DFT (r2SCAN) run on ordered IrRh2Al1.5Ga1.5 (#47), uniaxial strain ε = +0.8% along [100] (remark: doubtful: the average over energy may be far from the value at the Fermi level itself, and can even change the other way) finished: density of electronic states g(E) within roughly 0.4 eV on either side of the Fermi level = 0.337 states/eV per atom
r2SCAN+D3(BJ) run on C2H4Sb4 (P21/c), -2% biaxial strain in the (010) plane finished: density of electronic states g(E) within roughly 0.4 eV on either side of the Fermi level = 0.140 states/eV per atom, strain energy Es = 2.830 meV atom⁻¹, mean in-plane stress σ∥ (positive = tensile) = -1.318 GPa
DFT (r2SCAN) run on La3Pt2O7 (#139) finished: density of electronic states g(E) within roughly 0.4 eV on either side of the Fermi level = 0.116 states/eV per atom
DFT (PBEsol) run on MoGeO4 (P-421m) finished: density of electronic states g(E) within roughly 0.4 eV on either side of the Fermi level = 0.379 states/eV per atom, spin polarization around the Fermi energy = 11.44 %, largest single-site spin moment (m_max) = 1.139 μ_B
HSE12s run on ZnAl2B6 (#194) finished: density of electronic states g(E) within roughly 0.4 eV on either side of the Fermi level = 0.091 states/eV per atom
DFT (LDA) run on LiNbIrAl (#111), (100) in-plane biaxial strain of -0.8% finished: density of electronic states g(E) within roughly 0.4 eV on either side of the Fermi level = 0.256 states/eV per atom
AM05 run on WTa2Al8 (#12) finished: density of electronic states g(E) within roughly 0.4 eV on either side of the Fermi level = 0.398 states/eV per atom
DFT (LDA) run on Zr3SnSe6Te2 (P1), at 2 GPa finished: density of electronic states g(E) within roughly 0.4 eV on either side of the Fermi level = 0.288 states/eV per atom
TM run on CuPdAu7 (P312) finished: density of electronic states g(E) within roughly 0.4 eV on either side of the Fermi level = 0.325 states/eV per atom
DFT (LDA) run on ScPtCo2 (#123), spiral order, spins rotating in 90° steps finished: density of electronic states g(E) within roughly 0.4 eV on either side of the Fermi level = 1.397 states/eV per atom, largest single-site spin moment (m_max) = 0.782 μ_B, ΔE with respect to the parallel-spin start = 12.77 meV per Co atom
DFT (r2SCAN) run on Mn5Al6 (#71) finished: density of electronic states g(E) within roughly 0.4 eV on either side of the Fermi level = 0.463 states/eV per atom, spin polarization around the Fermi energy = -32.65 %, GH = 76.05 GPa, modulus of elasticity (Hill average) = 182.0 GPa, largest single-site spin moment (m_max) = 3.156 μ_B, Poisson's ratio from the Hill-averaged bulk and shear moduli = 0.197
MS0 run on Nb3AlN2 (#194) finished: density of electronic states g(E) within roughly 0.4 eV on either side of the Fermi level = 0.561 states/eV per atom